Simulation summary

Q: What does GGA-PBEsol give for NbIrCu4 (space group F-43m) (remark: without LO-TO splitting)?
A: The highest phonon wavenumber at q = 0 (without LO–TO splitting) is 399 1/cm.

Task: estimate the r²SCAN result for Li2AlIrO4 (lithium aluminum iridium oxide) (space group P2/m, No. 10).
Answer: lattice parameter a 5.019 angstrom, b-axis lattice constant 2.932 angstrom, cell parameter along the c axis 5.165 angstrom, calculated density 6.906 g/cm3, mean nearest-neighbor separation 1.989 angstrom and β angle of the conventional unit cell 110.0 °

Task: estimate the GGA-PBEsol result for BaSr2CaSe4 (barium strontium calcium selenide) (space group P2/m, No. 10) (-2% uniaxial strain along [100]) (remark: without LO-TO splitting).
Answer: highest phonon wavenumber at q = 0 (without LO–TO splitting) 188 1/cm

Task: estimate the GGA-PBEsol result for CdSnTe2 (cadmium tin telluride) (space group R-3m, No. 166).
Answer: basal-plane resistivity due to electron-phonon scattering at 300 K 73.64 micro-ohm cm, c-axis electron-phonon resistivity at 300 K 73.61 micro-ohm cm, dimensionless electron–phonon coupling λel-ph 0.676 and electron mean free path at 300 K 4.406 nm

Q: What does HISS give for MgHgZnTe3 (magnesium mercury zinc telluride) (space group Cm, No. 8)?
A: The calculated direct band gap is 2.009 eV and the hole conductivity effective mass (directional harmonic mean) is 0.287 m0.

Q: What does vdW-DF3-opt2 give for Ag3Ge (silver germanide) (space group Pm-3m, No. 221)?
A: The average volume per atom is 17 Å³ per atom.

Task: estimate the PBEsol+DMFT result for intermetallic V2TaIr (space group P4_2/mmc, No. 131).
Answer: largest persistent d-electron local moment in the paramagnet 0.206 μ_B, maximum short-time (τ = 0) d-shell moment 1.879 μ_B and mass enhancement m*/m 1.212

Q: What does PBEsol+DMFT give for AgMnInS3 (silver manganese indium sulfide) (space group P1, No. 1)?
A: The calculated bandgap energy is 1.0 eV.

Task: estimate the r²SCAN result for CaPdSi (calcium palladium silicide) (space group P4/nmm, No. 129).
Answer: formation energy from the elements -0.7 eV atom⁻¹

Task: estimate the LDA result for In4ZnN4S (space group R3m, No. 160) (-1% biaxial strain in the (0001) plane).
Answer: calculated bandgap energy 0.0 eV

Q: What does LDA give for MgPbC4N4S4 (space group I-4) (remark: doubtful: it relaxed to a cell whose proportions differ from the given one's by over 8%)?
A: The hole conductivity effective mass (directional harmonic mean) is 1.188 m0.

Task: estimate the r²SCAN result for Ba2SiS4 (space group P2_1/m, No. 11).
Answer: calculated density 3.740 g/cm3, mean nearest-neighbor separation 2.417 angstrom, lattice parameter a 6.679 angstrom, b-axis lattice constant 6.777 angstrom, cell parameter along the c axis 8.933 angstrom and β angle of the conventional unit cell 108.8 °
Experiment gives Ba2SiS4 (orthorhombic, Pnma) a density of 3.93 g/cm³ (X-ray density).